First-principles data

Pb₆Cd₂SeTe₇ [Pm], neutral Te on the Pb site (Te_Pb) (site 5 of 6), 32-atom host supercell, chemical potentials taken from the elemental phases by HSE06 (remark: doubtful: it includes the strain energy of another functional's geometry) => ΔE_f 1.52 eV
HfTi2GeO8 [Immm], (010) surface, 9.7 Å film by r2SCAN => electron affinity (EA) 5.69 eV